First-principles data

| compound | case | functional | remark | nuclear quadrupole coupling constant C_Q of ¹⁷O [MHz] | electric-field-gradient (EFG) asymmetry η |
|---|---|---|---|---|---|
| amorphous InGaZnO4 (cooled at 3 K/ps) | O atom (bonded to 3 In and 1 Zn; 2.85 Å from the defect) at an O vacancy holding one H (charge +1; as H on metal; the missing O was bonded to 3 In; nearest metals In at 2.1 Å, In at 2.1 Å, In at 2.2 Å, Zn at 2.9 Å and Ga at 3.4 Å) | r²SCAN | such values missed their lab check; a learned potential made the glass | -3.00 | 0.33 |